Calculated properties

Formula  Space group  Case  Theory  Remark  Result
reaction Ti(N(CH3)2)2Cl* → Ti(N(CH3)2)2* + Cl* on Si/Ti-terminated C54-TiSi2(131) (axes a < b < c)  -  -  RPBE//rev-vdW-DF2  the barrier may be too low, as DFT didn't follow the whole path  activation barrier relative to the adsorbed reactant 0.75 eV
A-La2O3  -  vacancy-fluorine pair (VO–FO), charge -1, spin 1, on the O site with 6 La at a mean 2.73 Å and the O site with 4 La at a mean 2.39 Å, about Cs symmetry, nucleus: La with 7 O at 2.36 to 2.78 Å, 5.37 Å from the atom with the most spin, mean of 2 alike  r²SCAN on HSE06 geometries  -  spin-up minus spin-down electron count in the atom's Voronoi cell 0.021 electrons
ScAl7N8  Cm  Nb on Sc's site, an ordered alloy, with the pure elements as reservoirs  r²SCAN with HSE06 band edges  not checked against measurements  midgap formation energy 2.21 eV; preferred defect charge q with the electron chemical potential at mid-gap 2 e
Ge–O bond cleavage in Ge(OH)3-OGe(OH)3 (a cluster model of GeO2) by HF2⁻ in aqueous solution  -  6 further explicit waters, etchant at 1 mol/L, associative path  r²SCAN-D4/SMD//B3LYP-D4  this method missed its lab check  ΔG_RC relative to isolated reactants (T = 25 °C) -4.6 kJ mol⁻¹; ΔG_TS1 relative to the sum of the isolated reactants (Ge–F bond making, T = 25 °C) 8.6 kJ mol⁻¹; ΔG for forming the first intermediate, an adduct, from the separate reactants at 25 °C -9.2 kJ mol⁻¹; Gibbs free energy change from the isolated reactants to the second transition state (hydrogen transfer) at 25 °C -2.3 kJ mol⁻¹; ΔG(IM2) relative to isolated reactants (adduct, T = 25 °C) 2.0 kJ mol⁻¹; G_rel of the product complex (25 °C, reference: infinitely separated reactants) -30.5 kJ mol⁻¹
α-cristobalite SiO2(101) with 4.9 single silanols per nm²  -  C atom (in C6H18Cl2GeSbSi2; bonded to 3 H and Si; one of 6 alike) of the adsorbed product of the step O-GeCl3* + Sb(SiMe3)3 → O-GeCl2(Sb(SiMe3)2)* + SiMe3Cl (earlier: GeCl4 binds at O-H and loses Cl as HCl), coverage 0.61 per nm²  PBEsol ΔSCF on r²SCAN+rVV10 geometries  not checked against measurements; the product may have lower forms; less sure, as electrons probably drifted into a level that the hole pulls down  core-level C 1s binding-energy shift (relative to C bonded to 3 H and Si in gaseous Sb(SiMe3)3) 0.17 eV
Si–O bond cleavage in Si(OSiH3)2(OH)-OSiH3 (a cluster model of SiO2) by H3PO4 together with H3O⁺ in aqueous solution  -  3 further explicit waters, etchant at 1 mol/L, its parts already together, an alternative to the lowest path found, associative path  LC-ωPBE-D3(BJ)/SMD//B3LYP-D4  this method missed its lab check  Gibbs free energy of activation ΔG‡ at 25 °C for the greatest climb from the reactants or any previously reached minimum 73.1 kJ mol⁻¹
ordered Hf0.5Zr0.5O2  Pc, no. 7  hydrogen-yttrium pair (H_i–Y_Zr), an ordered alloy, in its lowest form at each charge  HSE06  not checked against measurements  thermodynamic transition level ε(0/-2) relative to the valence band maximum at a hydrostatic volumetric strain of -1.5% 4.060 eV; thermodynamic transition level ε(0/-2) relative to the valence band maximum at a hydrostatic volumetric strain of +1.5% 4.031 eV; CTL (0/-2) referenced to the valence band edge, -2% in-plane biaxial strain on (001) 3.975 eV; CTL (0/-2) referenced to the valence band edge, +2% in-plane biaxial strain on (001) 4.090 eV; defect level E(0/-2) − E_v, uniaxially stressed along [100] to -1% strain 4.008 eV; defect level E(0/-2) − E_v, uniaxially stressed along [100] to +1% strain 4.073 eV
B2H6 adsorbed on hydroxylated wurtzite ZnO(0001), with 5.6 bridging OH per nm²  -  coverage 0.92 per nm², reacted: 1 of its B on 1 O, 1 of its H on 1 Zn, rearranged, and in the adsorbate 1 B-H bond opened, and in the surface 4 Zn-O bonds opened  HSE06-D3//r²SCAN+rVV10  not checked against measurements; the slab has an unscreened polarization field; other products may be lower  energy change on reactive adsorption of the gas-phase molecule (negative if exothermic) -1.75 eV
α-Al2O3  R-3c, no. 167  yttrium-magnesium pair (YAl–MgAl), charge +2, spin 3/2, about C1 symmetry, nucleus: Y with 8 O at 2.07 to 3.00 Å, part of the defect, 3.05 Å from the atom with the most spin  DD-PBE0 on HSE06 geometries  -  spin-up minus spin-down electron count in the atom's Voronoi cell 0.014 electrons
ordered AlSb0.75As0.25  P-43m, no. 215  palladium dopant on an aluminum site (PdAl), an ordered alloy, with the pure elements as reservoirs  r²SCAN+rVV10 with HSE06 band edges  not checked against measurements  midgap formation energy 1.74 eV; preferred defect charge q with the electron chemical potential at mid-gap 0.00 e
aqueous AlCl2(H2O)-NH2 + HCl reaction (Al–N cleavage, AlN cluster model)  -  3 further explicit waters, etchant at 1 mol/L, its parts already together, a path on which the metal first binds the new group  PBE0-D3(BJ)/SMD//B3LYP-D4  this method missed its lab check; includes the metal's uptake of water; the metal may hold too few waters  ΔG_RC relative to isolated reactants (T = 25 °C) -36.7 kJ mol⁻¹; ΔG_TS1 relative to the sum of the isolated reactants (Al–Cl bond making, T = 25 °C) 7.3 kJ mol⁻¹; G_rel of the intermediate after coordination of a new non-water ligand to the metal and before bond cleavage (25 °C, reference: separated reactants) -10.7 kJ mol⁻¹; free energy of the second transition state (Al–N bond breaking and hydrogen transfer) with respect to the isolated reactants at 25 °C 47.7 kJ mol⁻¹; G_rel of the product complex (25 °C, reference: infinitely separated reactants) -22.9 kJ mol⁻¹
bixbyite Y2O3  -  zinc dopant on an yttrium site (ZnY), charge -2, spin 1/2, on the Y site with 6 O at a mean 2.28 Å, about C1 symmetry, nucleus: Y with 6 O at 2.25 to 2.36 Å, 3.15 Å from the atom with the most spin  HSE06  this charge is never the stable one; the isotropic part lacks core polarization  smallest-magnitude principal component of A(⁸⁹Y) -15.9 MHz; ⁸⁹Y hyperfine A-tensor eigenvalue of second-largest magnitude -16.3 MHz; largest-magnitude principal value of the ⁸⁹Y hyperfine tensor -23.0 MHz
near-interface Ge dangling bond with two Si and one Ge back-bonds at SiO2 on strain-relaxed Si0.75Ge0.25(001)  -  0.9 Å into the Si0.75Ge0.25 from interface 1, total charge 0, reaction: Ge• + HCl → Ge-Cl + H  HSE06  one path at one site in one model; the released atom ends up bonded, not free; an end point may not be fully relaxed; more than one step, with one saddle converged; the path dips below its end; the products have a lower arrangement; not checked against measurements  reverse barrier 0.63 eV
Langmuir–Hinshelwood step NiCl2* + H* → NiCl* + HCl* on H-precovered (7.8 H per nm²), Si-terminated NiSi2(111)  -  1.15 nm² cell  harmonic transition-state theory on rev-vdW-DF2  this method missed its lab check on clean surfaces' barriers; the layer rearranges into a higher form than its reference, and a lower one may exist; it may split as it lands  log10 of the site-normalized forward rate constant in s⁻¹ at unit coverages, 200 °C 2.6; log10 of the site-normalized forward rate constant in s⁻¹ at unit coverages, 300 °C 4.5; log10 of the site-normalized forward rate constant in s⁻¹ at unit coverages, 400 °C 5.8
rutile (TiO2)  -  technetium dopant on a titanium site (TcTi), charge -1, spin 1, about D2h symmetry, nucleus: Tc with 6 O at 2.00 to 2.05 Å, part of the defect and with the most spin  HSE06  not checked against measurements  ⁹⁹Tc quadrupole coupling χ = eQV_zz/h -24.8 MHz; quadrupolar asymmetry parameter η_Q 0.54
ferroelectric orthorhombic HfO2  -  yttrium-carbon pair (YHf–CO), in its lowest form at each charge  HSE06  the supercell may bias an open shell's anisotropy; not checked against measurements  lowest principal value of the force dipole tensor at defect charge q = 0 (positive when it dilates the crystal) 0.8 eV; median of the three elastic dipole tensor eigenvalues for the defect with charge 0 (positive when the crystal tends to expand) 16.7 eV; largest principal value of the elastic dipole tensor in charge state 0 (positive for lattice expansion) 24.1 eV
zinc-blende CdTe  F-43m  Tc on Cd's site, net spin 4 μB at charge +1 and 5 μB at charge 0  r2SCAN  the spin is unsure; from an extrapolated curve; such values missed their lab check  Franck–Condon relaxation energy in charge state +1 after a vertical transition from charge state 0 0.22 eV; mean number of phonons emitted (Huang–Rhys factor) on relaxing in charge state +1 from the charge 0 geometry 29
tin diffusion along the Σ5 (310)[001] symmetric tilt grain boundary in fcc rhodium  -  -  PBEsol  the same calculation in r2SCAN missed its lab check  Sn_Rh–V_Rh pair migration barrier along [001] 1.48 eV; Sn_Rh–V_Rh pair migration barrier along [1-30] 1.53 eV; tin interstitial or interstitialcy migration barrier in the [001] direction 1.49 eV
single Pd atom adsorbed on clean TaC(100)  -  -  RPBE  the same calculation in r2SCAN+rVV10 missed its lab check on barriers  lowest-barrier direction's hop activation energy 0.334 eV
amorphous-phase Ga2O3  -  Ga atom (neighbours O at 1.86, 1.96, 1.97, 1.97 and 2.01 Å; nearest metal Ga at 3.04 Å; 4.2 Å from the defect) at an O vacancy holding one H (charge 0; as H on metal; the missing O was bonded to 4 Ga; nearest metals Ga at 1.7 Å, Ga at 2.2 Å, Ga at 2.2 Å, Ga at 2.3 Å and Ga at 3.4 Å)  HSE06 on r²SCAN geometries  a learned potential made the glass; this form is never the stable one in HSE06  l = 0 component of the spin population in the atom's PAW augmentation sphere 0.004 electrons; p spin population ρ_p inside the atom's PAW sphere 0.003 electrons; net spin of d character in the atom's projector augmented-wave sphere 0.001 electrons
indium zinc oxide (amorphous, 5 In per 1 Zn)  -  O atom (bonded to 4 In at 2.13 to 2.32 Å), defect-free, quenched sample 5  r²SCAN with semicore states  such values missed their lab check; a learned potential made the glass  electric quadrupole coupling constant C_Q of the O-17 nucleus -3.36 MHz
Ge-Ge bond cleavage in GeH(OH)2-GeH3 (a cluster model of germanium) by NH2O⁻ in aqueous solution  -  3 further explicit waters, etchant at 1 mol/L, associative path  ωB97M-V/C-PCM//B3LYP-D4  this method missed its lab check; no saddle was found, so a constrained structure stands in for it  ΔG_TS1 relative to the sum of the isolated reactants (Ge–O bond making, T = 25 °C) 18.3 kJ mol⁻¹
TS of the ligand exchange SiHCl3(g) + BBr3(g) → SiHBrCl2(g) + BBr2Cl(g)  -  singlet path  ωB97X-D3(BJ)  -  length of the Si-Cl bond being cleaved 2.31 Å; Si-Cl Mayer bond order (breaking bond) 0.69; length of the B-Br bond being cleaved 2.06 Å; B-Br Mayer bond order (breaking bond) 0.90; Si···Br separation in the nascent bond 2.54 Å; Mayer bond order of the incipient Si···Br bond 0.64
the gas-phase dissociative electron attachment e⁻ + TeH(NEt2) → Te(NEt2) + H⁻  -  -  CCSD(T)//ωB97X-D3(BJ)  not checked against measurements  thermodynamic threshold (T = 0 K) 1.78 eV
interstitial H atom in the vicinity of the a-Al2O3/a-Si3N4 interface  -  0.5 Å into the amorphous Al2O3 from interface 2, bonded to 1 O at charge +1, bonded to 2 Al at charge -1, Fermi level at the VBM of amorphous Si3N4, against H2 molecules  r2SCAN  one site in one model; its depth differs with its charge; not checked against measurements  ΔE_f, charge state +1 -0.16 eV; ΔE_f, charge state -1 2.08 eV
α-GaN  -  hydrogen-oxygen pair (H_i–O_N), net spin 0 μB at charge +2 and 1 μB at charge +1, in a metastable form at charge +2  r2SCAN  one charge is never the lowest (negative U); the pair isn't bound at some charges; such barriers missed their lab check, and real ones can be far lower  classical h⁺ capture barrier (CCD curve crossing, q_initial = +1) 0.55 eV
bilayer of GaSe-type Ga2SSe (Se-Ga-Ga-S from the bottom) on GaS in AbbA BaaB stacking  -  sites lettered from the bottom, anions in capitals, strained to a common lattice  rev-vdW-DF2 with spin-orbit coupling  not checked against measurements  VBM at Γ relative to the vacuum level above -6.167 eV; VBM weight on layer 1 from the bottom 0.00 %; VBM weight on layer 2 from the bottom 100 %; CBM energy at the Γ point referenced to the top-surface vacuum level -4.457 eV; projected weight of the lowest-energy conduction band state on layer 1 from the bottom 84 %; projected weight of the lowest-energy conduction band state on layer 2 from the bottom 16 %
an α-In2Se3-type monolayer of Ga2S2Se (S-Ga-S-Ga-Se from the bottom)  -  the polar form is the one with its fourfold metal below, in the reversed form with its fourfold metal above, on the polar form's lattice  r2SCAN  not checked against measurements  valence band edge referenced to the upper vacuum level -5.542 eV; conduction band edge with respect to the vacuum level above the slab -3.233 eV
homogeneous gas-phase protolytic reaction between SiF2I2 and HI producing SiFI3 and HF  -  -  transition-state theory with Eckart tunneling on ωB97M-V//ωB97X-D3(BJ)  this method missed its lab check on rates  base-10 logarithm of the high-pressure-limit probability of reaction per collision at 100 °C -28.8; base-10 logarithm of the high-pressure-limit probability of reaction per collision at 200 °C -23.7; base-10 logarithm of the high-pressure-limit probability of reaction per collision at 300 °C -20.3; base-10 logarithm of the high-pressure-limit probability of reaction per collision at 400 °C -18.0
MFM capacitor at V = 0 (film: Pca21 Hf0.5Zr0.5O2 (001), both electrodes: TaN (111) with Ta termination)  -  8 cation planes thick, ordered alloy, rock-salt TaN strained to fit the film, abrupt single-domain model, polarization counted from cubic fluorite, with 1 O removed for each outermost cation at its top interface, polarized away from the top interface, planes counted from the interface that the polarization points away from  r²SCAN+rVV10  not checked against measurements  average Bader charge of the cations in cation plane 1 2.06 e; average Bader charge of the cations in cation plane 2 2.67 e; average Bader charge of the cations in cation plane 3 2.67 e; average Bader charge of the cations in cation plane 4 2.67 e; average Bader charge of the cations in cation plane 5 2.67 e; average Bader charge of the cations in cation plane 6 2.67 e
indium zinc oxide (amorphous, 1 In per 3 Zn)  -  O atom (bonded to 4 Zn; 3.44 Å from the defect) at an O vacancy (charge +2; the missing O was bonded to 4 Zn; nearest metals Zn at 2.2 Å, Zn at 2.4 Å, Zn at 2.5 Å, Zn at 2.8 Å and Zn at 3.5 Å)  r2SCAN  not checked against measurements; a learned potential made the glass; without the cell's charged background, about 0.2 eV higher per unit of positive charge; with the core hole its sign may differ  initial-state O 1s core-level binding energy shift relative to the O average in the defect-free film -0.36 eV; O 1s binding energy shift in the initial-state approximation, relative to the same atom without the defect 0.00 eV
step *Ru(acac)3 → *Ru(CH3C(O)CHC(CH2)O)(acac)2 + *H on the (10-11) facet of ruthenium  -  acac: acetylacetonate  harmonic transition-state theory on r²SCAN+rVV10//rev-vdW-DF2  the same calculation in rev-vdW-DF2 missed its lab check on barriers; close to its periodic image, so may depend on the cell's size  log10 of the forward rate coefficient in s⁻¹ at 200 °C 12.4; log10 of the forward rate coefficient in s⁻¹ at 300 °C 12.5; log10 of the forward rate coefficient in s⁻¹ at 400 °C 12.5; log10 of the reverse rate constant in s⁻¹ at 300 °C, per site at unit coverages 5.6